We ran PBEsol on PbSnHf2O6 [P4/mmm] and found that its lattice constant a is 4.101 Å, its lattice parameter c is 8.201 Å, its density is 9.378 g/cc and its mean nearest-neighbour (NN) spacing is 2.218 Å.